{"compound": "Ni2SnSe3", "space_group": "P-3m1, #164", "method": "HSE06", "formation energy [eV atom⁻¹]": -0.4}
{"compound": "Cr2W3V3(010) surface", "space_group": "Immm, #71", "system": "d_slab = 6.4 Å", "method": "HSE06", "work function [eV]": 4.9}
{"compound": "ScGeSbTe4", "space_group": "Cm, #8", "system": "neutral missing Sc atom (VSc) (site 2 of 2), vs. pure elements, 42 atoms/cell", "method": "MS-B86bl", "remark": "doubtful: it includes the strain energy of another functional's geometry", "ΔEf [eV]": 4.3}
{"compound": "4Hb-tantalum(IV) sulfide", "space_group": "P6_3/mmc, #194", "system": "Mg on the Ta site (MgTa) (site 1 of 2), site fraction 1/12", "method": "r2SCAN", "remark": "doubtful: it includes the strain energy of another functional's geometry", "substitutional energy [eV]": 0.5}
{"compound": "FeCo2", "space_group": "C2/m", "system": "(001) surface, 4.0 Å film", "method": "SOGGA", "work function [eV]": 4.8}
{"compound": "SnPb4S3Se2(010) surface", "space_group": "Cm, #8", "system": "d_slab = 4.2 Å", "method": "HSE06", "calculated direct gap Eg,dir [eV]": 2.289}
{"compound": "Al3PtCo2(101) surface", "space_group": "P4/mmm, #123", "system": "d_slab = 10.7 Å", "method": "HISS", "work function [eV]": 3.7}
{"compound": "Al4CuIr3(110) surface", "space_group": "P4/mmm, #123", "system": "d_slab = 10.5 Å", "method": "MACE-MPA-0 (machine-learned potential)", "surface energy σ [J/m2]": 1.6}
{"compound": "Ag4TiTe4", "space_group": "I-42m", "system": "Sb substituting for Ti, 1 in 4", "method": "HSE06", "remark": "doubtful: it includes the strain energy of another functional's geometry", "substitutional energy [eV]": 3.6}
{"compound": "InOsO4", "space_group": "P2_1/c, #14", "method": "HSE06", "net spin moment [μ_B/atom]": 0.5}
{"compound": "Ni3CoFe2(010) surface", "space_group": "Cmmm, #65", "system": "d_slab = 5.2 Å", "method": "HSE06", "electronic density of states near the Fermi level (within about 0.2 eV) [states/eV per atom]": 0.350, "maximum spin magnetic moment on a single atom [μ_B]": 3.422}
{"compound": "ZnAu2Mg3", "space_group": "P4/mmm, #123", "method": "SevenNet-0 (machine-learned potential)", "bulk elastic modulus [GPa]": 71}
{"compound": "Ni2Pt3CoFe2", "space_group": "Pmmm, #47", "system": "neutral antisite Co on the Pt sublattice (CoPt) (next to 4 Fe, 4 Ni and 4 Pt), 32-site supercell", "method": "r2SCAN", "electronic density of states near the Fermi level (within about 0.4 eV) [states/eV per atom]": 0.468, "spin polarization P close to the Fermi level [%]": -44.06, "net spin magnetisation per cell [μ_B]": 45.91, "maximum spin magnetic moment on a single atom [μ_B]": 3.349}
{"compound": "Co3AlY2", "space_group": "R-3m, #166", "method": "SCAN+rVV10", "electronic density of states near the Fermi level (within about 0.4 eV) [states/eV per atom]": 0.945}
{"compound": "Zn5Pd6Fe(100) surface", "space_group": "C2/m, #12", "system": "d_slab = 19.6 Å", "method": "BEEF-vdW", "calculated band gap [eV]": 0.0}
{"compound": "calcium fluoride (CaF2)", "space_group": "Fm-3m, #225", "system": "(311)-oriented surface, d_slab = 6.5 Å", "method": "SG4", "remark": "doubtful: it includes the strain energy of another functional's geometry", "surface energy σ [J/m2]": 0.8, "measured": "CaF2 (fluorite, Fm-3m): surface energy 0.45 J/m² (controlled cleavage)"}